Computed values

Within PBEsol on HSE06 geometries, the v_Zr defect in monoclinic ZrO2 (space group P2_1/c) (charge -3, spin 1/2, about C1 symmetry, nucleus: Zr with 7 O at 1.92 to 2.32 Å, 2.12 Å from the atom with the most spin) (remark: this charge is never the stable one) is found to have a quadrupole coupling eQVzz/h of ⁹¹Zr of -31.4 MHz and a net spin on the atom (in its Voronoi cell) of -0.011 electrons.